Calculated properties

Ni<sub>4</sub>(PO<sub>4</sub>)<sub>3</sub> [I-42d] (temperature: 100, grain: 60) was studied in r2SCAN+U, where its four-phonon contribution to the total scattering rate of heat-carrying phonons at 100 K (BTE, r2SCAN+U) equals 0.70 % and its phonon mean free path at 50% cumulative lattice thermal conductivity at 100 K (BTE, r2SCAN+U) equals 271.2 nm.

Within r2SCAN+U, melilite-type K<sub>2</sub>CoV<sub>2</sub>O<sub>7</sub> (temperature: 100) is found to have a four-phonon contribution to the total scattering rate of heat-carrying phonons at 100 K (BTE, r2SCAN+U) of 13.2 % and a phonon mean free path at 50% cumulative lattice thermal conductivity at 100 K (BTE, r2SCAN+U) of 60.3 nm.

Within r2SCAN+U, ScV<sub>2</sub>O<sub>6</sub> [Cm] (temperature: 100) is found to have a four-phonon contribution to the total scattering rate of heat-carrying phonons at 100 K (BTE, r2SCAN+U) of 4.8 % and a phonon mean free path at 50% cumulative lattice thermal conductivity at 100 K (BTE, r2SCAN+U) of 60.9 nm.